Computed values

Within PBEsol, SrSc3Te6 in C2/m is found to have a bulk modulus of 27 GPa.
Within r2SCAN+rVV10, NaMo3Tc3Te6Se2 in R3 is found to have a formation enthalpy of -0.52 eV/atom.